[GGA-PBEsol] hcp Ti(0001) / Al-terminated θ-CuAl2(110) junction, from bottom to top, 3:1 cell coincidence, strain no more than 3%, close-packed rows aligned (remark: the same calculation in r2SCAN missed its lab check; an idealized interface): Ti/CuAl₂ work of adhesion, Ti lower and CuAl₂ upper = 3.62 J/m^2
[ωB97M-V//ωB97X-D3(BJ)] Cl⁻ production by DEA to gas-phase BHCl with BH as the neutral fragment (remark: not checked against measurements): minimum energy thermochemically required for the reaction at 0 K = 0.81 eV
[LAK on r2SCAN geometries] non-crystalline In–Ga–Zn oxide with [In]:[Ga]:[Zn] = 1:1:4, Zn atom (neighbours O at 1.93, 1.97 and 2.03 Å; nearest metal Zn at 2.89 Å; 1.68 Å from the defect) with the most spin in its sphere at an O vacancy (charge +1; the missing O was bonded to 1 In and 3 Zn; nearest metals Zn at 1.7 Å, Zn at 1.9 Å, In at 2.1 Å, Zn at 2.5 Å and Ga at 3.6 Å) (remark: a learned potential made the glass; it may ionize in a larger cell; this form is never the stable one in HSE06): s-orbital spin population in the atom's PAW sphere = 0.054 electrons, p-electron spin moment of the atom within its PAW sphere = 0.046 electrons, d spin density integrated over the atom's PAW sphere = 0.009 electrons
[PBEsol + Boltzmann transport with a constant relaxation time] La-Ni compound La₇Ni₃ [P6₃mc, #186], geometry optimized at the r²SCAN level (remark: the same calculation in r2SCAN missed its lab check on Hall coefficients for a constant mean free path): ordinary RH at 295 K (H ∥ a, low-field limit, negative if electron-like) = 1.94 ×10⁻¹⁰ m³/C, normal Hall coefficient at 295 K in a weak magnetic field parallel to c (negative for n-type conduction) = -8.75 ×10⁻¹⁰ m³/C, low-field ordinary Hall constant at 295 K, averaged over field directions (positive if hole-like) = -1.62 ×10⁻¹⁰ m³/C
[ωB97M-V/SMD//B3LYP-D4] transition state in the aqueous cleavage of the Ge-H bond of Ge(SiH3)2(OH)-H (a cluster model of SiGe) by water, 3 further explicit waters, in pure water, direct path with no adduct; at this point: Ge-O forms, Ge-H breaks and 2 H transfers: Wiberg bond index (WBI) for the Ge-H bond to the departing group = 0.21, IAO net charge q(Ge) of the central atom = 0.74 e, partial charge on the leaving hydrogen from intrinsic atomic orbital analysis = -0.34 e, Wiberg bond order of the Ge–O bond being formed = 0.58
[r2SCAN on HSE06 geometries] GaAs (gallium arsenide), gallium antisite on the arsenic site (Ga_{As}), charge +1, spin 3/2, about Td symmetry, nucleus: As with 4 Ga at 2.45 Å, 8.03 Å from the atom with the most spin, mean of 12 alike (remark: the ground state is unsure): ⁷⁵As nuclear quadrupole coupling constant = 4.53 MHz, integrated spin magnetization in the atom's Voronoi volume = 0.018 electrons
[r²SCAN] non-crystalline In–Ga–Zn oxide with [In]:[Ga]:[Zn] = 2:2:1, In atom (bonded to 6 O; 3.88 Å from the defect) at interstitial H (charge -1; as H on metal; nearest metals Ga at 1.5 Å, Ga at 2.5 Å, In at 2.6 Å, In at 3.0 Å and In at 3.1 Å) (remark: not checked against measurements; a learned potential made the glass; usually not the lowest form at this charge; includes a lasting rearrangement of the glass; without the cell's charged background, about 0.2 eV higher per unit of positive charge; with the core hole its sign may differ): initial-state contribution to the In 1s binding energy shift from the average over In atoms in the defect-free film = -0.42 eV, change in the atom's initial-state In 1s binding energy on introducing the defect = -0.01 eV
[HISS] InGaZnO₄ (IGZO) [P2/m, #10], substitutional antimony impurity at the gallium site (Sb_{Ga}), cation-ordered structure, total magnetic moment 1 μB for q = +1 and 0 μB for q = 0 (remark: one charge is never the lowest (negative U)): configuration coordinate displacement ΔQ for the +1/0 transition = 4.09 amu^½ Å, ΔR_max between charge states +1 and 0 = 0.52 Å